{"formula": "clean Cu(111)", "case": "reaction SiMe(NMe2)3 → SiMe(NMe2)2* + NMe2* (SiMe(NMe2)3 = tris(dimethylamino)(methyl)silane), simulation cell cross-section 0.88 nm²", "xc": "r2SCAN+rVV10", "remark": "crowded by its periodic images", "Bader charge of the reacting Cu atom at the transition state [e]": 0.04, "Bader charge of the reacting Si atom at the transition state [e]": 2.53, "Bader charge of the reacting N atom at the transition state [e]": -1.20}